Computed values

Crystal, Symmetry, System, Functional, Remark, Result
HfScTe4, P2/m, "niobium on the hafnium site, 1/4 substitution", rVV10, -, density of electronic states g(E) within roughly 0.4 eV on either side of the Fermi level 0.388 states/eV per atom
La4As2SbBi, P2/m, "neutral missing lanthanum atom (next to 3 As, 2 Bi and 1 Sb), 32-site supercell", HSE06, -, density of electronic states g(E) within roughly 0.4 eV on either side of the Fermi level 0.280 states/eV per atom
CuLa3, Pnma, "cobalt on the copper site, x_Co = 25%", HISS, -, density of electronic states g(E) within roughly 0.4 eV on either side of the Fermi level 0.936 states/eV per atom
PtPd8Te6, P1, dopants far apart, OFR2, -, density of electronic states g(E) within roughly 0.4 eV on either side of the Fermi level 0.562 states/eV per atom
VNi6Si, P4/mmm, "Pt substituting for Ni (next to 8 Ni and 4 Si), 16.7% Pt", TM, "doubtful: the average over energy may be far from the value at the Fermi level itself, and can even change the other way", density of electronic states g(E) within roughly 0.4 eV on either side of the Fermi level 0.877 states/eV per atom
Zr6C3O2, C2/m, -, SCAN+rVV10, -, density of electronic states g(E) within roughly 0.4 eV on either side of the Fermi level 0.288 states/eV per atom
GaNb5Sb2, C2/c, "cadmium on the gallium site, 1/4 substitution", LDA, -, density of electronic states g(E) within roughly 0.4 eV on either side of the Fermi level 0.596 states/eV per atom
NbIr, P4/mmm, -, HSE12s, -, density of electronic states g(E) within roughly 0.4 eV on either side of the Fermi level 0.655 states/eV per atom
In3Ti, I4/mmm, -, HISS, -, density of electronic states g(E) within roughly 0.4 eV on either side of the Fermi level 0.349 states/eV per atom
ReW3SSe7, P1, "vanadium on the tungsten site (next to 2 S and 4 Se), 1/6 substitution", r²SCAN+D3(BJ), -, density of electronic states g(E) within roughly 0.4 eV on either side of the Fermi level 0.290 states/eV per atom
ordered Ta1.5Nb1.5B4, P-1, -, HSE06, -, density of electronic states g(E) within roughly 0.4 eV on either side of the Fermi level 0.238 states/eV per atom; enthalpy of mixing ΔH_mix from the Immm end members Ta3B4 and Nb3B4 -3.389 meV per atom
Sn3Pd2PtY3, P31m, "neutral platinum-on-palladium antisite, 27-site supercell", WC, -, density of electronic states g(E) within roughly 0.4 eV on either side of the Fermi level 0.390 states/eV per atom
Ir2Mo5Ti, P-4m2, -, r2SCAN, -, density of electronic states g(E) within roughly 0.4 eV on either side of the Fermi level 0.929 states/eV per atom
ScCaSb, P4/nmm, "neutral xenon interstitial defect, 24-site supercell", r2SCAN, -, density of electronic states g(E) within roughly 0.4 eV on either side of the Fermi level 0.778 states/eV per atom
L12 CuAu3, -, "vanadium on the gold site, 1/24 substitution", r2SCAN, -, density of electronic states g(E) within roughly 0.4 eV on either side of the Fermi level 0.342 states/eV per atom; spin polarization around the Fermi energy 15.18 %; maximum site-projected spin moment 2.560 μB
AuIrHf4, P4/mmm, "indium on the gold site, x_In = 25%", HSE06, -, density of electronic states g(E) within roughly 0.4 eV on either side of the Fermi level 0.415 states/eV per atom
CuPt2, P3m1, "palladium on the platinum site (site 1 of 4), 1/24 substitution", SOGGA11, -, density of electronic states g(E) within roughly 0.4 eV on either side of the Fermi level 0.860 states/eV per atom
La7YHf6, Amm2, -, r²SCAN+SOC, -, density of electronic states g(E) within roughly 0.4 eV on either side of the Fermi level 1.242 states/eV per atom
Al3ZnBa, I4mm, "tin on the aluminum site (5-fold site), 1/15 substitution", PBEsol, -, density of electronic states g(E) within roughly 0.4 eV on either side of the Fermi level 0.342 states/eV per atom
CdAl3Pd12, Im-3m, -, PBEsol, -, density of electronic states g(E) within roughly 0.4 eV on either side of the Fermi level 0.777 states/eV per atom
AuCu, Pmma, "neutral Au-on-Cu antisite, 32-atom cell", PBEsol, -, density of electronic states g(E) within roughly 0.4 eV on either side of the Fermi level 0.282 states/eV per atom
Cu14ZnIn, P4/mmm, -, HISS, -, density of electronic states g(E) within roughly 0.4 eV on either side of the Fermi level 0.208 states/eV per atom
Pb2Si7C, Cm, -, r2SCAN, -, density of electronic states g(E) within roughly 0.4 eV on either side of the Fermi level 0.149 states/eV per atom
AlCu3Ca2Ge4, P-4m2, "gallium on the germanium site (site 2 of 3), x_Ga = 25%", r2SCAN, -, density of electronic states g(E) within roughly 0.4 eV on either side of the Fermi level 0.282 states/eV per atom